[r2SCAN+D3(BJ)] monoclinic TaPt₂Te₆ (C2/m), at 3 GPa: distance from tantalum to the furthest atom in its first coordination sphere = 2.785 Å, volumetric change = -6.465 %